{"formula": "CoCu7", "sg": "Fmmm", "xc": "MACE-MPA-0 (machine-learned potential)", "heat of formation [eV per atom]": 0.1}
{"formula": "Cs1 Hg1 Na1 Se2", "sg": "#119", "xc": "PET-OMat-S+D3(BJ) (machine-learned potential)", "mean atomic volume [Å^3/atom]": 30}
{"formula": "Cd1 Cu2 Sr1", "sg": "#166", "xc": "MACE-MPA-0 (machine-learned potential)", "incompressibility [GPa]": 36}
{"formula": "Hf2 In1 S1", "sg": "#160", "case": "with the lattice vectors of Ti2InS", "xc": "r2SCAN", "phonon-limited in-plane resistivity ρab at 300 K [μΩ-cm]": 23.83, "300 K lattice-scattering resistivity along c [μΩ-cm]": 83.59, "λ": 0.414, "electron mean free path at 300 K [nm]": 5.291}